surface of dried amorphous SiO2, with exposed Si atoms under strain and 1.4 free OH per square nanometre, C atom (in C4F6; bonded to 2 C and F) of reacted hexafluorobutadiene (inserted into a surface Si-O bond), at a coverage of 0.69/nm² by PBEsol ΔSCF on r2SCAN+rVV10 geometries (remark: its lab check passed, but had no case like this; one small patch, and a learned potential made the glass; the surface is metastable, as it has a lower form; other products may be lower) => E_B(C 1s) (adsorbate-free surface E_vac = 0, calibrated to one experimental line) 293.31 eV
Cl-substituted β-Ga2O3(010) (rearranged, initially clean, 2.9 O replaced per nm², 2 Cl per replaced O), reaction O(surface) + 2 HCl(g) → 2 Cl(surface) + H2O(g), simulation cell with a 1.37 nm² cross-section parallel to the surface by r2SCAN+rVV10 (remark: not checked against measurements; a rebuilt layer, which a real surface needn't reach) => avg. reaction energy, zero to current coverage -2.42 eV, mean ΔE_rxn from 0.7 nm⁻² up to this coverage -2.21 eV